DFT results

We ran r2SCAN on a zirconium dopant on a zinc site (Zr_Zn) in zincite (zinc oxide) and found that its net atomic charge of Zr from Bader analysis, defect charge state +2 is 2.54 e.

We ran r²SCAN+rVV10 on the added Zr atom (originally bonded to 6 F) carrying 2 NH3 on β-ZrF4(100) with one added ZrF4 unit (1.54 nm² cell) and found that its Bader net atomic charge (NAC) of Zr is 2.82 e, its total ligand charge from Bader analysis is 0.27 e, its outward displacement of the Zr atom is -0.01 Å, its shortest bond distance from the Zr atom to the surface is 2.01 Å and its number of surface atoms still bonded to the Zr atom is 4.

We ran r²SCAN+rVV10 on a top Zr atom (originally bonded to already come out onto the surface, 6.4 Å from its site, and has 6 F) carrying 4 I (the surface has 4 F fewer) on fluorinated m-ZrO2(-111), F areal density 18.0 × 10¹⁴ cm⁻² (in a rebuilt form of the surface, 1.33 nm² cell) (remark: a state may be metastable; includes a rearrangement of the surface; the surface has many rebuilt forms, and lower ones may exist; the surface is metastable, as it has a lower form) and found that its Bader net atomic charge (NAC) of Zr is 2.21 e, its total ligand charge from Bader analysis is -1.94 e, its outward displacement of the Zr atom is 0.40 Å, its shortest bond distance from the Zr atom to the surface is 2.17 Å and its number of surface atoms still bonded to the Zr atom is 2.

We ran r²SCAN+rVV10 on a top Zr atom (originally bonded to 6 F) carrying 2 py (py = pyridine) on β-ZrF4(-111) (1.80 nm² cell) (remark: a state may be metastable) and found that its Bader net atomic charge (NAC) of Zr is 2.83 e, its total ligand charge from Bader analysis is 0.30 e, its outward displacement of the Zr atom is -0.02 Å, its shortest bond distance from the Zr atom to the surface is 1.98 Å and its number of surface atoms still bonded to the Zr atom is 5.

We ran r2SCAN on a zirconium dopant on a silicon site (Zr_Si) in GeSi3 (space group P-4m2) (an ordered alloy, on the 2g site with 2 Si + 2 Ge neighbours at a mean 2.38 Å) (remark: may be far off, from a poor partition) and found that its net atomic charge of Zr from Bader analysis, defect charge state 0 is 1.43 e.

When a zirconium dopant on an aluminum site (Zr_Al) in InAl7N8 (space group Cm) (an ordered alloy, on the 4b site with 4 N neighbours at a mean 1.90 Å) is calculated with r2SCAN, the net atomic charge of Zr from Bader analysis, defect charge state +1 is 2.31 e.

When a top Zr atom (originally bonded to already come out onto the surface, 6.4 Å from its site, and has 6 F) carrying 1 TMEDA (TMEDA = tetramethylethylenediamine) on fluorinated m-ZrO2(-111), F areal density 18.0 × 10¹⁴ cm⁻² (in a rebuilt form of the surface, 1.33 nm² cell) is calculated with r²SCAN+rVV10 (remark: the surface has many rebuilt forms, and lower ones may exist; the surface is metastable, as it has a lower form), the Bader net atomic charge (NAC) of Zr is 2.75 e, the total ligand charge from Bader analysis is 0.30 e, the outward displacement of the Zr atom is -1.35 Å, the shortest bond distance from the Zr atom to the surface is 2.09 Å and the number of surface atoms still bonded to the Zr atom is 4.

When a zirconium dopant on an yttrium site (Zr_Y) in YAG (YAG) is calculated with r2SCAN, the net atomic charge of Zr from Bader analysis, defect charge state +1 is 2.71 e, the net atomic charge of Zr from Bader analysis, defect charge state 0 is 2.25 e and the net atomic charge of Zr from Bader analysis, defect charge state -1 is 2.00 e.

We ran r2SCAN on a zirconium dopant on a magnesium site (Zr_Mg) in rutile magnesium fluoride and found that its net atomic charge of Zr from Bader analysis, defect charge state +2 is 2.93 e, its net atomic charge of Zr from Bader analysis, defect charge state +1 is 2.34 e and its net atomic charge of Zr from Bader analysis, defect charge state 0 is 1.72 e.

When substitutional Zr on the W site in freestanding 2H-WS2 monolayer is calculated with HSE06 (remark: such sites, shapes and spins missed their lab check), the net atomic charge of Zr from Bader analysis, charge state -1 is 1.89 e, the overall spin moment when the charge is -2 is 0.0 μB, the Zr–S bond length to the nearest neighbor (q = -2) is 2.51 Å and the net atomic charge of Zr from Bader analysis, charge state -2 is 1.87 e.

We ran r²SCAN+rVV10 on a zirconium dopant on a tin site (Zr_Sn) in romarchite (tin monoxide) and found that its net atomic charge of Zr from Bader analysis, defect charge state +1 is 2.11 e.

When a zirconium dopant on a barium site (Zr_Ba) in tetragonal perovskite barium titanate is calculated with r2SCAN (remark: the perfect host is probably unstable at 0 K), the net atomic charge of Zr from Bader analysis, defect charge state +2 is 2.61 e.

We ran r2SCAN on Zr on Nb's site in B-Nb2O5 (space group C2/c) (remark: this charge state isn't settled) and found that its net atomic charge of Zr from Bader analysis, defect charge state +1 is 2.68 e and its net atomic charge of Zr from Bader analysis, defect charge state -1 is 2.70 e.

We ran r²SCAN+rVV10 on a zirconium dopant on a tungsten site (Zr_W) in 2H-tungsten diselenide (remark: this charge state isn't settled) and found that its net atomic charge of Zr from Bader analysis, defect charge state 0 is 1.77 e.

We ran r2SCAN on Zr on Si's site in Si2ON2 (space group Cmc21) and found that its net atomic charge of Zr from Bader analysis, defect charge state 0 is 2.46 e and its net atomic charge of Zr from Bader analysis, defect charge state -2 is 2.16 e.